Simulation summary

| formula | space group | functional | remark | total magnetic moment per atom [μB/atom] |
|---|---|---|---|---|
| AlSbTe3 | R3m | HSE06+D3 | - | 0.00 |
| zirconium osmium gold antimonide (Zr3Os2AuSb3) | #44 | PBEsol | - | 0.00 |
| neodymium gold arsenide (Nd3Au3As4) | #220 | r²SCAN | 4f moments left out | 0.00 |
| LiLuSiO4 | Pnma | r2SCANh | - | 0.00 |
| intermetallic Mn2Fe3Co3 | #47 | r²SCAN | - | 2.48 |
| Hf4WMoTe4 | Cmmm | r2SCAN+rVV10 | - | 0.00 |
| scandium manganese carbide (Sc3MnC4) | #71 | r²SCAN | - | 0.00 |
| AgZnSiTe3 | #14 | r²SCAN | - | 0.00 |
| La5Ge3N | #193 | r²SCAN | - | 0.00 |
| calcium telluride (CaTe2) | #205 | HSE06 | - | 0.00 |
| wurtzite AlSb | - | HSE06 | - | 0.00 |
| titanium oxide (TiO2) | #227 | r²SCAN | - | 0.00 |
| Sb2Si2O7 | #43 | r²SCAN | - | 0.00 |
| Li2Ca(O2)2 | #12 | r2SCAN+rVV10 | - | 0.00 |
| beryllium chromium oxide (Be15Cr2O18) | #162 | r2SCAN+U | the magnetic order is undecided | 0.00 |
| magnesium palladium arsenide (MgPdAs) | #139 | PBEsol | - | 0.00 |
| intermetallic Y5RhAu9 | #8 | r²SCAN | - | 0.00 |
| strontium mercury titanium oxide (SrHgTi2O6) | #105 | r2SCANh | - | 0.00 |
| barium copper oxide (BaCu2O4) | #128 | HSE06 | - | 0.00 |
| Bi5Sn2O12 | C2/m | r²SCAN | the magnetic order is undecided | 0.05 |
| praseodymium copper oxide (PrCuO3) | #167 | r2SCAN+U | 4f moments left out | 0.00 |
| CdZnGeSiAs4 | #82 | r²SCAN | - | 0.00 |
| intermetallic CaAu6Bi2 | #164 | PBEsol | - | 0.00 |
| intermetallic Ta2IrAl3 | #194 | PBEsol | - | 0.00 |